First-principles data

formula	symmetry	system	method	ionization potential [eV]
ScPO4	I41/a	(001) surface	DFT-r2SCAN	7.99
CaNiO2	#166	(10-14) surface plane	r2SCAN+U	4.28
Mn2O4Si	#70	(111) surface plane	DFT-r2SCAN	3.79
GeIn2Se4	#12	(100) surface plane	r2SCAN+rVV10	5.21
BeCaMnP2	#11	(11-1) surface plane	DFT-r2SCAN	3.81
As2Ge2Te5	#164	(0001) surface plane	r2SCAN+D4	4.83
BBe8C2N	#123	(111) surface plane	DFT-r2SCAN	3.56
Bi2GeTe4	#166	(0001) surface plane	r2SCAN+rVV10	5.40